Calculated properties

1. cubic NaK7O4 in P-43m: PET-OMAD-S (machine-learned potential) (remark: doubtful: the cell and its end members may not have kept one structure) energy of mixing from Na2O and K2O in the Fm-3m structure 22.28 meV/atom
2. cubic Na3K5O4 in P-43m: GGA-PBE (remark: doubtful: the cell and its end members may not have kept one structure) energy of mixing from Na2O and K2O in the Fm-3m structure 65.45 meV/atom